Simulation summary

HSE06 run on Au₂AgKSe₂ (space group C2/m, #12) finished: calculated bandgap energy = 2.15 eV
r²SCAN+U run on LiCrO(SO4) (space group P-1) finished: magnetic moment = 0.00 μB per atom
r2SCAN run on YLiSb₂ (space group P4/nmm, #129), NSP calculation finished: heat of formation = -0.93 eV/atom
rev-vdW-DF2 run on SnO (space group R3c, #161) finished: crystal density = 5.35 g/cm³ [expt.: SnO (tP4, P4/nmm): density = 6.45 g/cm³]